Computed values

Compound; Case; Functional; Remark; Result
atomic P on the Mo/Si-terminated tetragonal MoSi2(110) surface; 1.9 P atoms/nm², most stable site; rev-vdW-DF2; -; "height of P above the clean surface's top atoms 1.71 Å; distance from P to the nearest Si 2.24 Å; Bader charge of P -1.05 e"
P absorbed interstitially just under the (110) surface of Mo; 1.8 P atoms/nm², most stable site 2.15 to 4.3 Å deep; rev-vdW-DF2; in this small cell a structure with slid planes lies lower; "height of P above the clean surface's top atoms -4.25 Å; distance from P to the nearest Mo 2.14 Å; Bader charge of P -0.81 e"